Calculated properties

| Compound | Symmetry | Theory | Result |
|---|---|---|---|
| RbK3Na2As2 | P3m1 | HSE06 | computed least direct gap 0.76 eV; computed band gap with spin-orbit coupling 0.68 eV |
| AsS2 | C2 | r2SCAN+rVV10 | elastic constant (C44) 4.0 GPa; elastic constant (C55) 4.9 GPa; elastic constant (C66) 20.2 GPa; elastic constant (C15) 0.8 GPa; elastic constant (C25) -0.4 GPa; elastic constant (C35) -0.9 GPa |
| Hg3ZrO2F6 | P-3m1 | r2SCAN+rVV10 | electrons per atom (filled shells, Hg 5d) 9.8; band centre from the valence band top (filled shells, Hg 5d) -4.44 eV; electrons per atom (filled shells, Zr 4d) 1.5; band centre from the valence band top (filled shells, Zr 4d) -3.96 eV; electrons per atom (filled shells, O 2p) 5.1; band centre from the valence band top (filled shells, O 2p) -2.46 eV |
| CrPSe4 | C2/m | r2SCAN+rVV10 shifted to the HSE06 gap | refractive index at long wavelengths 2.94; electronic permittivity 8.67; refractive index at 589 nm 3.64; birefringence at long wavelengths 0.509; birefringence at 589 nm 1.041; onset of direct absorption at 1 per μm 1.60 eV |
| CaZnOS | P63mc | r²SCAN | electron mass (in the ab plane) 0.27 m_e; electron mass (along c) 0.37 m_e |
| NaIn5Br6 | C2/m | r2SCAN+rVV10 | field gradient Vzz (Na) 0.90 ×10²¹ V/m²; field gradient's asymmetry (Na) 0.30; quadrupole coupling size (Na) 2.26 MHz; highest NQR line (Na) 1.15 MHz |
| Heusler NdCu2In | - | r²SCAN | interband ε2 (3 eV) 13; interband ε2 (5 eV) 9.8 |
| Fe3GaSn2 | P6/mmm | r²SCAN | bulk modulus 107 GPa |
| La3MgSn12 | P4/mmm | r²SCAN | mean Bader charge (La) 1.34 e; mean Bader charge (Mg) 1.52 e; mean Bader charge (Sn) -0.46 e |
| La11In9Al4 | Cmmm | r²SCAN | field gradient Vzz (Al) -2.53 ×10²¹ V/m²; field gradient's asymmetry (Al) 0.41; quadrupole coupling size (Al) 8.95 MHz; highest NQR line (Al) 2.60 MHz |
| ScAg2Bi | P4/mmm | r²SCAN | unscreened plasma energy of free electrons 4.09 eV; least unscreened plasma energy over polarisations 3.06 eV; lowest plasmon 11.85 eV; plasmonic quality −ε1/ε2 at 633 nm 0.14; sunlight absorbed by an opaque piece 43 %; daylight through a 10 nm film 25 % |
| KLiZrCl6 | P-31c | r2SCAN+rVV10 | mean Bader basin volume (K) 21.6 Å³; mean Bader basin volume (Li) 3.6 Å³; mean Bader basin volume (Zr) 11.6 Å³; mean Bader basin volume (Cl) 33.9 Å³ |